Computed values

r²SCAN+U predicts that Na3Li5Fe4O12 (P1) has a formation energy of -1.76 eV/atom.

r²SCAN+rVV10 predicts that TlSbSe2 (P-1, No. 2) has a formation energy of -0.38 eV/atom.

DFT-PBE gives YCu5S4 (P-1, No. 2) (non-spin-polarized) a formation energy of -0.63 eV/atom.

r²SCANh predicts that tetragonal CaTiO3 (I4/mcm) has a formation energy of -3.46 eV/atom. Experimentally, CaTiO3 (Pnma) has a formation enthalpy of -1660.6 kJ/mol (298 K).

DFT (r2SCAN) gives RbLi2AsS4 (I-42m, No. 121) a formation energy of -0.99 eV/atom.

r²SCAN+rVV10 predicts that HgCl (C2/c, No. 15) has a formation energy of -0.70 eV/atom. As measured, Hg2Cl2 (calomel, I4/mmm) has a formation enthalpy of -265.4 kJ/mol (298.15 K).

DFT (r2SCAN) gives Ca2MgWO6 (R3, No. 146) a formation energy of -2.99 eV/atom.

hybrid DFT (HSE06) predicts that NaAg3Bi2O6 (C2) has a formation energy of -0.73 eV/atom.